Task: estimate the DFT-PBEsol result for a Pb-for-Ga substitution in GaMg2Rh in P63/mmc (1 in 8).
Answer: density of states within about 0.4 eV of the Fermi level 0.519 states/eV per atom

Task: estimate the DFT-r2SCAN result for Au substituting for Pd in potarite (PdHg) in P4/mmm (5% Au).
Answer: density of states within about 0.4 eV of the Fermi level 0.292 states/eV per atom

Q: What does DFT-HSE06 give for ScMnPb in P4/nmm?
A: The density of states within about 0.4 eV of the Fermi level is 0.299 states/eV per atom, the spin polarisation near the Fermi level is -37.58 % and the largest spin moment on one atom is 4.358 μB.

Q: What does HSE03 give for Ba2YSnO6 in Fm-3m?
A: The density of states within about 0.4 eV of the Fermi level is 0.677 states/eV per atom.